First-principles data

We ran PBEsol on In2PdNi5 (#139) and found that its magnetization M is 0.17 Bohr magnetons per atom.
When Pd6MnTi (#123) (pressurized to 10 GPa) is calculated with OFR2, the magnetization M is 0.53 Bohr magnetons per atom.
When CoBa2PO6 (#225) (ferromagnetic) is calculated with PBEsol+SOC, the magnetization M is 0.40 Bohr magnetons per atom.
We ran HSE12s on HfZrVSe6 (R3) and found that its magnetization M is 0.19 Bohr magnetons per atom.
We ran r²SCAN on Heusler SnNi2Lu (keeping the UNi2Sn lattice) and found that its magnetization M is 0.00 Bohr magnetons per atom.
When Co2Rh3 (#65) is calculated with BEEF-vdW, the magnetization M is 1.06 Bohr magnetons per atom.
When Ni5PdFeMn (#38) is calculated with PBEsol, the magnetization M is 1.20 Bohr magnetons per atom.
We ran HSE03 on FeP (#139) and found that its magnetization M is 0.00 Bohr magnetons per atom.
We ran MGGAC on Mo2VTe6 (C2/m) and found that its magnetization M is 0.20 Bohr magnetons per atom.
We ran HSE06 on MoBaSe3 (#194) (pressurized to 3 GPa) and found that its magnetization M is 0.32 Bohr magnetons per atom.
When VTi3S6Se2 (#156) (keeping the W3VS6Se2 lattice) is calculated with HSEsol, the magnetization M is 0.08 Bohr magnetons per atom.
When MnAu6Zn (C2/m) is calculated with LDA, the magnetization M is 0.50 Bohr magnetons per atom.